Simulation summary

Q: What does r2SCAN give for ordered In0.25Ga0.25Al0.5N [#38]?
A: The V/N is 11.9 A^3/atom.

Task: estimate the CHGNet 0.3.0 (machine-learned potential) result for the strontium cobalt copper oxide SrCoCu2O4 [#123].
Answer: V/N 13.5 A^3/atom

Task: estimate the HSE06 result for the strontium magnesium platinum germanide SrMgPtGe2 [#119] ((001) plane strained biaxially by +0.75%).
Answer: V/N 20.7 A^3/atom

Q: What does PET-MAD-S 1.6 (machine-learned potential) give for NbTi2Mo [Fm-3m]?
A: The V/N is 16.6 A^3/atom.

Q: What does r²SCAN+rVV10 give for ditantalum silicide [#164]?
A: The V/N is 17.5 A^3/atom.

Task: estimate the SCAN+rVV10 result for CaRu2GeP [Fmm2].
Answer: V/N 16.7 A^3/atom

Q: What does PBEsol give for the barium lanthanum gold sulfide BaLaAuS3 [#63]?
A: The V/N is 24.9 A^3/atom.

Q: What does r2SCAN give for the potassium thallium bromide KTlBr2 [#123]?
A: The V/N is 36.7 A^3/atom.

Task: estimate the vdW-DF-C09 result for BaAu2Ga2 [I4/mmm] (+2.25% uniaxial strain along [001]).
Answer: V/N 23.0 A^3/atom

Task: estimate the SevenNet-0 (machine-learned potential) result for Al3W3Nb2TaTi3 [#44].
Answer: V/N 16.5 A^3/atom

Q: What does r²SCAN+D3(BJ) give for magnesium orthostannate [#36] (5 GPa)?
A: The V/N is 10.2 A^3/atom.

Q: What does r2SCAN give for ordered LaAl0.25Ga0.75 [#8] ((001) plane strained biaxially by +2%)?
A: The V/N is 29.1 A^3/atom.